Task: estimate the r2SCAN on HSE06 geometries result for the (Ta_Hf–Y_Hf) defect complex in monoclinic hafnium oxide in No. 14 (charge -1, spin 1/2, about C1 symmetry).
Answer: total hafnium spin population 0.10 electrons, total oxygen spin population 0.26 electrons, total tantalum spin population 0.64 electrons and total yttrium spin population 0.00 electrons